Q: What does rev-vdW-DF2 give for the reaction Ru(CH3NC(CH3)NCH2)(Me-amd)* → Ru(Me-amd)* + CH3NC(CH3)NCH2* on Ru(10-11) (Me-amd: N,N'-dimethylacetamidinate) (remark: this method missed its lab check; the barrier may be too low, as DFT didn't follow the whole path)?
A: The E_TS − E_IS, with the adsorbed reactant as initial state is 1.18 eV.

Task: estimate the rev-vdW-DF2 result for the H-transfer step from adsorbed CH3CH2C to the Mo(321) surface, CH3CH2C* → CH3CHC* + H* (remark: this method missed its lab check).
Answer: E_TS − E_IS, with the adsorbed reactant as initial state 0.24 eV